Simulation summary

- Hf2Ag (I4/mmm, No. 139), (001) surface, terminated by Hf over Hf: r²SCAN electron work function 3.93 eV
- ordered MgSe0.5S0.5 (R-3m, No. 166), N incorporated on the S sublattice, in the growth environment that most promotes this defect: r2SCAN with HSE06 band edges (remark: further charges may be stable) charge-state +1 formation energy (EF at the VB maximum) 2.72 eV, charge-state 0 formation energy (EF at the VB maximum) 2.32 eV, charge-state -1 formation energy (EF at the VB maximum) 2.50 eV
- Ge, F migration by the interstitial mechanism, diamond-cubic, charge -1: HSE (remark: not checked against measurements) migration energy Em for 3D transport 0.66 eV
- RbOH (Cmc21), (130) surface, ending in RbH over O, from the bulk band edges: HSE ionization potential (IP) 4.31 eV
- CaZn2(BO3)2 (P-3): r2SCAN+rVV10 monolayer EA 2.05 eV, layer thickness z_max − z_min from atomic coordinates 3.16 Å, strain ε of the layer when freed from the bulk 0.0 %, basal spacing of the crystal 5.80 Å, shortest interlayer contact 2.68 Å
- Mg(NO3)2 (Pa-3, No. 205), (100) surface, terminated by O over NO, from the bulk band edges: HSE electron affinity χ 4.31 eV
- Sr3NiInO6 (C2/c), (010) surface, ending in 2 Sr over 2 O: r2SCAN+U surface energy σ 0.97 J m⁻²
- V1.5Fe0.5O3 (C2/c), random alloy: r2SCAN+U mixing enthalpy 12.5 meV/atom, solid-solution interaction parameter W 0.167 eV per shared site, net spin magnetization 0.00 μ_B/atom, calculated density 4.98 g/cc, volume expansion relative to Vegard's rule 0.2 %